{"compound": "BeSrI4", "space_group": "I41/a, No. 88", "method": "r2SCAN+rVV10, averaged at 300 K", "direction-averaged hole mass [m_e]": 1.86}